formula & space group & case & method & remark & result & expt. \\
\hline
hexagonal HfCoGa & P-62m & ε_biax = -1.5% in the (10-10) plane & DFT (PBEsol) & - & calculated band gap 0.0 eV & - \\
lonsdaleite silicon & - & ε_biax = +1.5% in the (0001) plane & DFT-LDA & - & min. optical phonon freq. at Γ (imag. as negative) 92.94 cm^-1 & - \\
δ-molybdenum mononitride & P63mc & - & DFT (PBE) & - & unit cell dimension a 5.738 Å; cell length c 5.666 Å; theoretical density 9.041 g cm⁻³; average nearest-neighbour interatomic distance 2.148 Å; shortest Mo–X distance (X in the first shell) 2.134 Å; longest center-to-vertex distance in the Mo coordination polyhedron 2.225 Å & a = 5.725, c = 5.608 Å (hexagonal, superstructure cell with doubled axes); MoN (hexagonal): density 9.18 g/cm³ (theoretical (full) density) \\
trigonal TaNbC & P3m1 & - & SCAN & - & E_form -0.6 eV per atom & - \\
Mo4S3Se4Te & Cm & - & DFT-LDA & doubtful: it includes the strain energy of another functional's geometry & E_form -0.8 eV per atom & - \\
monoclinic Zr2Si2SO7 & Cm & - & SCAN & - & volume per atom 12 Å³/atom & - \\
monoclinic MnSbTe3 & C2/m & - & SevenNet-0 (machine-learned potential) & doubtful: it includes the strain energy of another functional's geometry & E_form -0.1 eV per atom & - \\
Li2MnVF7 & Imma & - & DFT (r2SCAN) & - & maximum local spin moment 4.610 Bohr magnetons & - \\